PBEsol on rescaled r²SCAN geometries predicts that a freestanding 1.56-nm-diameter nanowire oriented along the [21̄1̄0] direction of TaN (tantalum nitride) (P6̄m2) (52 atoms per repeat, as Ta26N26, 300 K, current along the wire) (remark: not checked against measurements) has a ballistic conductance of 12.1 G₀, an area-normalized ballistic conductance of 0.498 ×10¹⁵ S/m², an area-normalized ballistic conductance relative to bulk of 10.7, a σ/σ_bulk (same constant τ) of 9.79 and a majority-spin fraction of the ballistic conductance of 57 %.
PBEsol + non-self-consistent spin-orbit coupling on rescaled r²SCAN geometries gives a freestanding 0.76-nm-diameter nanowire oriented along the [100] direction of TaC (tantalum carbide) (Fm3̄m) (18 atoms per repeat, as Ta9C9, 300 K, current along the wire) (remark: not checked against measurements) a G_ball (ΔE_F = -0.2 eV) of 5.38 G₀, a G_ball (ΔE_F = -0.1 eV) of 5.15 G₀, a G_ball (ΔE_F = +0.1 eV) of 5.00 G₀ and a G_ball (ΔE_F = +0.2 eV) of 4.99 G₀.
PBEsol on rescaled r²SCAN geometries predicts that a freestanding 0.87-nm-diameter nanowire oriented along the [0001] direction of TaSi₂ (tantalum silicide) (P6₂22) (27 atoms per repeat, as Ta9Si18, 300 K, current along the wire) (remark: not checked against measurements; partly reconstructed from the ideal cut) has a G_ball (ΔE_F = -0.2 eV) of 1.58 G₀, a G_ball (ΔE_F = -0.1 eV) of 1.71 G₀, a G_ball (ΔE_F = +0.1 eV) of 1.54 G₀ and a G_ball (ΔE_F = +0.2 eV) of 1.54 G₀.
PBEsol + non-self-consistent spin-orbit coupling on rescaled r²SCAN geometries predicts that a freestanding 1.15-nm-diameter nanowire oriented along the [100] direction of OsSi (osmium silicide) (Pm3̄m) (24 atoms per repeat, as Os12Si12, 300 K, current along the wire) (remark: not checked against measurements; run without spin, though it may be magnetic) has a G_ball (ΔE_F = -0.2 eV) of 8.79 G₀, a G_ball (ΔE_F = -0.1 eV) of 9.61 G₀, a G_ball (ΔE_F = +0.1 eV) of 10.4 G₀ and a G_ball (ΔE_F = +0.2 eV) of 9.86 G₀.
PBEsol on rescaled r²SCAN geometries gives a freestanding 1.33-nm-diameter nanowire oriented along the [010] direction of IrSi (iridium silicide) (Pnma) (32 atoms per repeat, as Ir16Si16, 300 K, current along the wire) (remark: not checked against measurements) a G_ball (ΔE_F = -0.2 eV) of 11.1 G₀, a G_ball (ΔE_F = -0.1 eV) of 11.2 G₀, a G_ball (ΔE_F = +0.1 eV) of 12.2 G₀ and a G_ball (ΔE_F = +0.2 eV) of 11.9 G₀.
PBEsol on rescaled r²SCAN geometries predicts that a freestanding 0.87-nm-diameter nanowire oriented along the [21̄1̄0] direction of Ti (P6₃/mmc) (10 atoms per repeat, 300 K, current along the wire) (remark: not checked against measurements; functionals differ widely on its moments) has a G_ball (ΔE_F = -0.2 eV) of 6.28 G₀, a G_ball (ΔE_F = -0.1 eV) of 6.72 G₀, a G_ball (ΔE_F = +0.1 eV) of 8.10 G₀ and a G_ball (ΔE_F = +0.2 eV) of 7.75 G₀.
r2SCAN gives a freestanding 0.65-nm-diameter nanowire oriented along the [0001] direction of Re (P6₃/mmc) (10 atoms per repeat, 300 K, current along the wire) (remark: not checked against measurements) a G_ball (ΔE_F = -0.2 eV) of 6.32 G₀, a G_ball (ΔE_F = -0.1 eV) of 5.94 G₀, a G_ball (ΔE_F = +0.1 eV) of 6.01 G₀ and a G_ball (ΔE_F = +0.2 eV) of 6.04 G₀.
r2SCAN predicts that a freestanding 0.43-nm-diameter nanowire oriented along the [0001] direction of Cu₂Al₃ intermetallic (P3̄m1) (5 atoms per repeat, as Al3Cu2, 300 K, current along the wire) (remark: not checked against measurements) has a ballistic conductance of 1.99 G₀, an area-normalized ballistic conductance of 1.06 ×10¹⁵ S/m², an area-normalized ballistic conductance relative to bulk of 1.99 and a σ/σ_bulk (same constant τ) of 1.09.